Computed values

crystal & space group & functional & result \\
\hline
Sn2GeSi & R3m & rSCAN & electronic DOS in a window of about ±0.2 eV centered on the Fermi energy 0.151 states/eV per atom; average band velocity magnitude at EF 4.945 10⁵ m/s \\
SiSn & P-6m2 & GGA-PBE & electronic DOS in a window of about ±0.2 eV centered on the Fermi energy 0.298 states/eV per atom \\